First-principles data

* Ca6Mg5Al in C2/m, monoclinic, substitutional zinc impurity at the magnesium site (site 1 of 3), site fraction 1/10: DFT-PBEsol a 9.427 Å, lattice parameter b 16.36 Å, lattice constant c 5.442 Å, avg. dopant–NN distance (14 neighbors) 3.529 Å, change in cell volume per atom -1.875 %
* Ti2CrCo in P4/mmm, tetragonal, neutral cobalt vacancy, 32-atom simulation cell: DFT (r2SCAN) avg. 1NN radial relaxation around the defect (+ outward, − inward) -0.097 Å, maximum host-atom displacement Δr_max 0.099 Å
* platinum monoboride in R-3m, rhombohedral, substitutional copper impurity at the platinum site, site fraction 1/14: r²SCAN+rVV10 DOS within ~0.4 eV of EF 0.169 states/eV per atom
* In5Al in Fmmm, orthorhombic, substitutional gallium impurity at the aluminum site, site fraction 1/4: hybrid DFT (HSE06) DOS within ~0.4 eV of EF 0.388 states/eV per atom
* Ti7C3N4 in R-3m, B substituting for N (site 2 of 2), 8.33% B: DFT (r2SCAN) a 3.030 Å, lattice constant c 51.92 Å, avg. dopant–NN distance (6 neighbors) 2.176 Å, change in cell volume per atom 0.824 %
* Mg3Pd4Al in I4/mmm, tetragonal, neutral magnesium vacancy (14-fold site), 32-atom cell, chemical potentials of the pure elements: BEEF-vdW (remark: doubtful: it includes the strain energy of another functional's geometry) formation energy E_f 1.69 eV
* ZrTi4NbN6 in P3m1, trigonal, neutral nitrogen vacancy (site 4 of 6), 48-atom cell, chemical potentials of the pure elements: vdW-DF2 (remark: doubtful: it includes the strain energy of another functional's geometry) formation energy E_f 2.61 eV
* CaMgCu2P2 in P-3m1, trigonal, neutral phosphorus self-interstitial, 24-atom simulation cell: hybrid DFT (HSE06) DOS within ~0.4 eV of EF 0.213 states/eV per atom